Simulation summary

(10-10)-oriented hexagonal Ca2Pd6Sb3 surface [P-62m, #189], 13.2 Å film; v2-sregTM; density of states within about 0.2 eV of the Fermi energy: 0.430 states/eV per atom